Formula & Theory & Remark & Result \\
\hline
glassy Sb$_{50}$Se$_{50}$ & r²SCAN with HSE06's shift & a learned potential made the glass; this method failed a lab check: Tauc gap, between like materials & theoretical optical band gap (Tauc) 0.908 eV \\
glassy Te$_{68}$Ge$_{32}$ & r²SCAN with HSE06's shift & a learned potential made the glass & optical constant n at 1550 nm 4.735 \\